Cs2PdCl2F2 in Cmmm | r2SCAN+rVV10 | formation energy -2.1 eV/atom